Computed values

At the HISS level, the point defect Ca$_{\mathrm{Ga}}$ in wurtzite GaN (#186) (total magnetic moment 1 μB for q = 0 and 0 μB for q = -1) (remark: such barriers missed their lab check, and real ones can be far lower) shows a classical electron capture barrier at charge 0 from the configuration coordinate diagram of 2.01 eV, a Marcus barrier for conduction-band electron capture by the 0 charge state of 2.13 eV and a Marcus activation energy for hole capture by the defect in charge state -1 of 0.01 eV. At the DD-r²SCAN level, Si on N's site next to a vacancy of N in beta-Si3N4 (P63/m) (on the N site with 3 Si neighbours at a mean 1.74 Å and the N site with 3 Si neighbours at a mean 1.74 Å, net spin 0 μB at charge -2 and 1 μB at charge -3) (remark: such barriers missed their lab check, and real ones can be far lower) shows a classical electron capture barrier at charge -2 from the configuration coordinate diagram of 0.00 eV and a Marcus barrier for conduction-band electron capture by the -2 charge state of 0.00 eV. According to DD-r²SCAN, Ag on Ga's site in β-Ga2O3 (C2/m) (on the Ga site with 6 O neighbours at a mean 2.00 Å, net spin 1 μB at charge +1 and 2 μB at charge 0) (remark: such barriers missed their lab check, and real ones can be far lower) has a classical electron capture barrier at charge +1 from the configuration coordinate diagram of 1.72 eV and a Marcus barrier for conduction-band electron capture by the +1 charge state of 2.27 eV. According to hybrid DFT (HSE06), the (H$_{\mathrm{i}}$–H$_{\mathrm{i}}$) defect complex in monoclinic HfO$_{2}$ (total magnetic moment 0 μB for q = +2 and 1 μB for q = +1) (remark: one charge is never the lowest (negative U); the pair isn't bound at some charges; from an extrapolated curve; such barriers missed their lab check, and real ones can be far lower) has a classical electron capture barrier at charge +2 from the configuration coordinate diagram of 0.03 eV and a Marcus barrier for conduction-band electron capture by the +2 charge state of 0.06 eV. According to hybrid DFT (HSE06), the point defect Zn$_{\mathrm{In}}$ in monoclinic GaInO$_{4}$Zn (#10) (ordered-cation cell, In site, coordination number 6 (O), d$_{avg}$ = 2.19 Å, M = 1 μB (q = 0), M = 0 μB (q = -1), metastable at q = -1) (remark: such barriers missed their lab check, and real ones can be far lower) has a classical electron capture barrier at charge 0 from the configuration coordinate diagram of 0.99 eV. According to DFT (r2SCAN), interstitial Ir in α-quartz SiO2 (P3221) (net spin 1 μB at charge 0 and 0 μB at charge -1) (remark: such barriers missed their lab check, and real ones can be far lower) has a classical electron capture barrier at charge 0 from the configuration coordinate diagram of 0.39 eV, a Marcus barrier for conduction-band electron capture by the 0 charge state of 0.24 eV and a Marcus activation energy for hole capture by the defect in charge state -1 of 1.71 eV. At the DD-r²SCAN level, the point defect Co$_{\mathrm{Zr}}$ in monoclinic O$_{2}$Zr (#14) (total magnetic moment 5 μB for q = 0 and 4 μB for q = -1) (remark: the host also self-traps holes; from an extrapolated curve; such barriers missed their lab check, and real ones can be far lower) shows a classical barrier for hole capture at charge state -1 (configuration-coordinate diagram) of 0.00 eV and a Marcus activation energy for hole capture by the defect in charge state -1 of 0.00 eV. At the DD-r²SCAN level, the point defect Cl$_{\mathrm{C}}$ in 4H-CSi (at the h site of C, total magnetic moment 1 μ_B for q = +2 and 0 μ_B for q = +1) (remark: the spin is unsure; such barriers missed their lab check, and real ones can be far lower) shows a classical barrier for hole capture at charge state +1 (configuration-coordinate diagram) of 1.63 eV and a Marcus activation energy for hole capture by the defect in charge state +1 of 2.24 eV. At the hybrid DFT (HSE06) level, the point defect V$_{\mathrm{Hf}}$ in zircon-type HfO$_{4}$Si (total magnetic moment 1 μB for q = +1 and 0 μB for q = 0) (remark: the carrier changes its orbital on the way; from an extrapolated curve; such barriers missed their lab check, and real ones can be far lower) shows a classical barrier for hole capture at charge state 0 (configuration-coordinate diagram) of 0.02 eV. At the DD-r²SCAN level, the (Au$_{\mathrm{Si}}$–In$_{\mathrm{Si}}$) defect complex in c-Si (total magnetic moment 1 μB for q = +1 and 2 μB for q = 0) (remark: the spin is unsure; from an extrapolated curve; such barriers missed their lab check, and real ones can be far lower) shows a classical barrier for hole capture at charge state 0 (configuration-coordinate diagram) of 0.19 eV. According to DD-r²SCAN, the point defect Ga$_{\mathrm{P}}$ in zinc blende InP (#216) (total magnetic moment 2 μB for q = 0 and 1 μB for q = -1) (remark: the spin is unsure; the carrier changes its orbital on the way; from an extrapolated curve; such barriers missed their lab check, and real ones can be far lower) has a classical electron capture barrier at charge 0 from the configuration coordinate diagram of 0.14 eV and a classical barrier for hole capture at charge state -1 (configuration-coordinate diagram) of 0.43 eV. At the HISS level, Os on Al's site in alpha-Al2O3 (R-3c) (net spin 2 μB at charge +1 and 1 μB at charge 0) (remark: from an extrapolated curve; such barriers missed their lab check, and real ones can be far lower) shows a classical barrier for hole capture at charge state 0 (configuration-coordinate diagram) of 2.07 eV.